Computed values

r2SCAN+rVV10 run on Hf₀.₅Zr₀.₅O₂:Er (Pca2₁, 6.25% cation-site substitution, 1.56% of O sites vacant for charge balance), (111) thin film under +2% biaxial strain, one quasirandom Hf₁₅Zr₁₅Er₂O₆₃ supercell finished: effective coordination number of O = 3.3, mean bond length of O = 2.150 Å